amorphous indium zinc oxide with an atomic In:Zn ratio of 1:2, Zn atom (neighbours O at 1.92, 1.93 and 1.95 Å; H at 1.68 Å; nearest metal In at 2.99 Å; 1.68 Å from the defect) at an O vacancy holding two H (charge 0; as two H on metals; the missing O was bonded to 2 In and 1 Zn; nearest metals Zn at 1.8 Å, In at 1.9 Å, In at 2.4 Å, In at 3.1 Å and Zn at 3.6 Å); LAK on r2SCAN geometries (remark: such values missed their lab check; a learned potential made the glass); ⁶⁷Zn quadrupole coupling constant (C_Q): 15.0 MHz; η_Q: 0.75
the reaction AlH(CH3)2* → Al(CH3)2* + H* on Al/Rh-terminated RhAl(110) precovered with 5.9 Cl per nm², 1.01 nm² cell; harmonic transition-state theory on rev-vdW-DF2 (remark: this method missed its lab check on clean surfaces' barriers; the layer rearranges into a higher form than its reference, and a lower one may exist); log10 of the reverse rate constant in s⁻¹ at 300 °C, per site at unit coverages: 12.8; log10 of the reactive sticking probability at 300 °C, assuming no blocking by the layer: 0.0
alpha-Al2O3 [R-3c], interstitial N, charge +3, no free-carrier scattering, averaged over directions; HSE06 (partly with r2SCAN force constants) + T-matrix and Boltzmann transport (remark: the same calculation in r2SCAN missed its lab check on dopants that give free carriers; the defect's scattering is probably a little low); κ_lat(300 K) at a defect concentration of 1×10¹⁷ cm⁻³: 37.3 W/mK; lattice component of the thermal conductivity at 300 K with 1 × 10¹⁸ defects per cm³: 37.1 W/mK; phonon thermal conductivity at 300 K and a defect density of 1 × 10¹⁹ cm⁻³: 35.5 W/mK; κ_ph (T = 300 K, N_def = 1 × 10²⁰ cm⁻³): 26.8 W/mK; lattice thermal conductivity at 300 K for a defect concentration of 1 × 10²¹ cm⁻³: 13.5 W/mK
oxygen vacancy (V_O) close to the interface of indium-terminated InP(001) with Al₂O₃, 3.3 Å into the amorphous Al2O3 from interface 2, the lower cation-terminated (001) face of InP against Al2O3, at a site bonded to 3 Al; r²SCAN (remark: one site in one model; a nearby site is lower; a lower state of another sort isn't counted; includes a wider rearrangement of the stack; a lower structure may be missing; the same calculation in HSE06 missed its lab check); effective correlation energy U (negative for negative-U behavior), charge state +1: -0.89 eV
initially adsorbate-free W(110) slab with F added at an areal density of 7.1 nm⁻², recoil ejection of WF from the surface, kick along the outward normal to the group WF as a whole with ligands that it shared with its neighbours, which has 10 W-W, 1 W-F and 1 F-W bonds to the surface and whose W lies 1.55 Å below the highest atom, 0.85 nm² cell at 0 K; r2SCAN molecular dynamics (remark: this method missed its lab check on differences between elements' cohesive energies; it probably has to squeeze past another atom; the threshold for a recoil of one of its atoms alone could be quite different); threshold recoil energy E_th: 11.7 eV; ratio of the threshold recoil energy T_th to the fixed-atom removal energy E_rem: 1.19
SiH₃(NiPr₂) on a Si₀.₅Ge₀.₅(100) slab with Si-bound OH and Ge-bound H on each dimer, on alternating sides of the row, coverage 0.82 per nm², intact; r2SCAN+rVV10 (remark: one random arrangement of the alloy); net charge of the adsorbed species by Bader partitioning: 0.06 e; E_vac(after adsorption) − E_vac(before adsorption): -0.36 eV
tetragonal Al₂SbAs [P4̄m2], Siᵢ defect, an ordered alloy; r2SCAN+rVV10; distance between Si and its nearest neighbor Al in the 0 charge state: 2.32 Å
amorphous indium gallium oxide with an atomic In:Ga ratio of 2:1, O atom (bonded to 4 In at 2.10 to 2.31 Å), defect-free, quenched sample 5; LAK on r2SCAN geometries (remark: such values missed their lab check; a learned potential made the glass; the sign means little, as η is near 1); C_Q(¹⁷O): -2.27 MHz
cubic rhodium metal [Fm3̄m], solute W on the (111) surface, unreconstructed, with the B step (close-packed, with a triangular microfacet), on the vicinal (332) surface with terraces 12.3 Å wide, one W per 8.0 Å of step, with W in place of a top-layer Rh atom in the terrace's middle; GGA-PBEsol; local magnetic moment on W: 0.0 Bohr magnetons
bare Ru(0001), band of the symmetric Ru-O stretch of O bonded to three Ru (the higher in wavenumber of 2 such; one mode per cell) at the reacting site after the step RuO4 → RuO3* + O*, 1.0 nm² cell; r2SCAN+rVV10 (remark: such values missed their lab check in r2SCAN+rVV10; the product may have lower forms); harmonic frequency: 570 cm-1
monoclinic IGZO [P2/m], (Zn_{Ga}–N_{O}) defect complex, with its cations ordered, on the O site with 2 Ga + 2 Zn neighbours at a mean 2.03 Å, net spin 1 μB at charge -1 and 0 μB at charge -2; r²SCAN (remark: the pair isn't bound at some charges; such energies were too low in their lab check); vertical optical ionization energy, electron to the conduction band, initial charge state -2: 0.84 eV; vertical PL energy, valence band hole captured by the defect at q = -2: 0.95 eV
interstitial oxygen near the interface between amorphous Al₂O₃ and the underlying amorphous InGaZn₄O₇, 0.1 Å into the amorphous Al2O3 from interface 1, bonded to 2 O at charge +2, bonded to 2 Al + 3 Zn at charge -2; r²SCAN (remark: one site in one model; shallow levels aren't counted; includes a wider rearrangement of the stack; the defect moves or rebonds away from this site); thermodynamically stable charge state with E_F at the valence band maximum of amorphous InGaZn₄O₇: 0.00 e; stable charge state at the CBM of amorphous InGaZn₄O₇: -2 e
monoclinic hafnia [P2₁/c], (Zr_{Hf}–Si_{Hf}) defect complex, charge +1, spin 1/2, about C1 symmetry, nucleus: Hf with 7 O at 2.02 to 2.39 Å, 2.07 Å from the atom with the most spin; PBEsol on HSE06 geometries (remark: the isotropic part lacks core polarization); ¹⁷⁷Hf Fermi contact hyperfine interaction: -15.6 MHz; axial part (A∥ − A_iso)/2 of the ¹⁷⁷Hf hyperfine tensor: -0.63 MHz
gaseous BCl2(dmp), name: dichloro(3-dimethylaminopropyl)borane; binary-encounter-Bethe (BEB) theory on G0W0 levels//ωB97X-D3(BJ) (remark: not checked against measurements); 10 eV total electron ionisation (EI) cross-section: 0.00295 Å²; 12 eV total electron ionisation (EI) cross-section: 0.847 Å²; 15 eV total electron ionisation (EI) cross-section: 3.61 Å²; 20 eV total electron ionisation (EI) cross-section: 9.33 Å²; 30 eV total electron ionisation (EI) cross-section: 17.7 Å²; 50 eV total electron ionisation (EI) cross-section: 24.4 Å²
tetragonal PTO, P_{Pb} defect, with the pure elements as reservoirs; HSE (remark: not checked against measurements); formation energy (E_F = E_g/2): 0.20 eV
amorphous In-Ga oxide (In:Ga = 1:2), O atom (bonded to 3 Ga; 3.56 Å from the defect) at interstitial H (charge +1; as a hydroxyl; nearest metals Ga at 2.5 Å, Ga at 2.7 Å, Ga at 2.7 Å, In at 2.7 Å and Ga at 3.3 Å); r²SCAN (remark: not checked against measurements; a learned potential made the glass; without the cell's charged background, about 0.2 eV higher per unit of positive charge; with the core hole its sign may differ); initial-state O 1s core-level binding energy shift relative to the O average in the defect-free film: 0.25 eV; defect-induced initial-state shift in the O 1s binding energy of the same atom: 0.02 eV
AlN(101̄0) surface with every topmost Al capped by one NH₂ and every topmost N by one H, Al atom (in C2H8AlN2; bonded to N and C, and to 2 N of the surface) of the adsorbed product of the step N-AlEt2* + N2H4 → N-AlEt(NHNH2)* + C2H6 (earlier: AlEt3 monomer binds at N-H and loses Et as C2H6), coverage 1.08 per nm²; r2SCAN ΔSCF on r2SCAN+rVV10 geometries (remark: not checked against measurements; the product may have lower forms); ΔBE(Al 2p3/2) relative to Al bound to 3 C in TEAl vapor: -1.69 eV; initial-state part of the Al 2p3/2 shift (relative to Al bonded to 3 C in gaseous AlEt3): -0.43 eV; final-state (screening) part of the Al 2p3/2 shift (relative to Al bonded to 3 C in gaseous AlEt3): -1.26 eV
pristine monoclinic ZrO₂(1̄11), C atom (bonded to H and 2 C; one of 4 alike) of intact adsorbed benzotriazole, coverage 0.75 per nm²; HSE06 ΔSCF on r2SCAN+rVV10 geometries (remark: its lab check passed, but had no case like this); C 1s BE (vs. E_vac of the adsorbate-free surface, one-point calibration to experiment): 290.91 eV
single-layer MoS₂ in which S has been replaced by Cl at a density of 1.4 per square nanometre, recoil ejection of MoCl from the surface, kick along the outward normal to the group MoCl as a whole with ligands that it shared with its neighbours, which has 5 Mo-S and 2 Cl-Mo bonds to the surface and whose Mo lies 1.77 Å below the highest atom, 1.40 nm² cell at 0 K; r2SCAN molecular dynamics (remark: not checked against measurements; it probably has to squeeze past another atom; the threshold for a recoil of one of its atoms alone could be quite different); threshold recoil energy E_th: 14.9 eV; ratio of the threshold recoil energy T_th to the fixed-atom removal energy E_rem: 1.39
TS3 for water cleavage of the Si–N bond in Si(NH₂)₂(OH)–NHSiH₃, a silicon nitride cluster model, in aqueous solution, 2 further explicit waters, in pure water, associative path; at this point: H transfer; B3LYP-D4/C-PCM; Si–N(leaving group) distance: 2.022 Å; imaginary-mode frequency ν_i (magnitude): 428 cm-1
amorphous phase of Co₃₅W₆₅, melt-quenched, begun with parallel moments; r2SCAN on PBEsol geometries (remark: not fully relaxed; this functional tends to overestimate metals' moments; a learned potential made the glass); mean magnitude of the local magnetic moments: 0.30 Bohr magnetons; maximum on-site moment magnitude: 1.54 Bohr magnetons
amorphous gallium zinc oxide with an atomic Ga:Zn ratio of 5:1, O atom (bonded to 3 Ga; 3.14 Å from the defect) at an O vacancy (charge +2; the missing O was bonded to 3 Ga; nearest metals Ga at 1.8 Å, Ga at 1.9 Å, Ga at 2.6 Å, Ga at 3.2 Å and Ga at 3.3 Å); r²SCAN (remark: such values missed their lab check; a learned potential made the glass; includes a lasting rearrangement of the glass); C_Q(¹⁷O): 5.89 MHz; η_Q: 0.30
HfCp(NMe2)3 adsorbed on fluorinated bixbyite Y2O3(111), with 3.1 bridging F per nm², coverage 0.52 per nm², intact; r2SCAN+rVV10; shortest interfacial N-Y bond, adsorbate N to substrate Y: 2.70 Å; shortest interfacial Hf-F bond, adsorbate Hf to substrate F: 2.14 Å; maximum change in Hf–N bond length upon adsorption: 0.149 Å; maximum change in Hf–C bond length upon adsorption: 0.029 Å; maximum change in C–N bond length upon adsorption: 0.021 Å
product adduct in the gas-phase ligand-exchange reaction of Al(C₂H₅)₂Cl with Zn(C₂H₅)₂ to give Al(C₂H₅)₃ and Zn(C₂H₅)Cl, singlet; ωB97X-D3(BJ); r_Al–Cl (bond cleaved in the reaction): 2.26 Å; MBO of the Al–Cl bond that breaks in the reaction: 0.69; r_Zn–C (bond cleaved in the reaction): 2.14 Å; MBO of the Zn–C bond that breaks in the reaction: 0.61; Al-C bond distance (bond that forms during the reaction): 2.14 Å; Al-C Mayer bond order (bond formed by the reaction): 0.47